DFT results

- Ba3Bi2LiNa2Sb in No. 38: vdW-DF-cx energy of mixing from Na3Ba3SbBi2 and Li3Ba3SbBi2 in the P-62m structure -1.854 meV/atom